Simulation summary

When a regular Ge-Ge bond decorated with 2 H near the Ge(001)/nitrided GeO2 interface (Ge side of interface 2, d = 1.1 Å) is calculated with DFT-HSE06 (remark: one site in one model; a metastable level; the passivant doesn't stay bonded at the defect; its depth differs with its charge; this method missed its lab check), the Fermi energy relative to the Ge VBM at which charge states +2 and +1 are equally stable is 0.63 eV.